Computed values

trigonal MgS₆Zn₅ in P3m1, no. 156 | DFT (PBEsol) | lowest ω_opt(Γ) (< 0 if imaginary) 37.27 cm^-1 | average high-frequency dielectric constant 5.725 | long-wavelength index of refraction (isotropic average) 2.393 | birefringence (n_e − n_o) -0.015
monoclinic GaLaSe₂ in P2₁, no. 4, biaxial ε_∥ = +2%, (001) plane | DFT (r2SCAN) (remark: without LO-TO splitting) | highest optical phonon frequency at Γ 217 cm^-1
cubic In₄Pt in Pm3̄m, no. 221, lattice fixed to that of CoIn₄ | rev-vdW-DF2 | calculated energy band gap 0.0 eV
TiRu3C in Pm-3m, on the lattice of ZrRu3C | DFT (PBEsol) | intrinsic resistivity at 300 K 20 μΩ-cm